First-principles data

With r2SCAN+rVV10 with HSE06 band edges, we obtain for orthorhombic BiGaO3(010) covered by orthorhombic BiNbO4(010), fit 2 a valence offset (film less substrate) of -0.391 eV and a conduction offset (film less substrate) of 0.809 eV.
Calculations on trigonal La2O2S(0001) covered by cubic K2SiF6(111) with r2SCAN+rVV10 with HSE06 band edges yield a valence offset (film less substrate) of -4.48 eV and a conduction offset (film less substrate) of 1.64 eV.
Calculations on hexagonal MoTe2(0001) covered by rhombohedral KSmS2(10-14), fit 2 with r2SCAN+rVV10 with HSE06 band edges (remark: 4f levels left out) yield a valence offset (film less substrate) of -0.458 eV and a conduction offset (film less substrate) of 1.42 eV.
With r2SCAN+rVV10 with HSE06 band edges, we obtain for P42/nmc ZrO2(100) on I-42d CuAlS2(110) a valence offset (film less substrate) of -3.46 eV and a conduction offset (film less substrate) of -0.900 eV.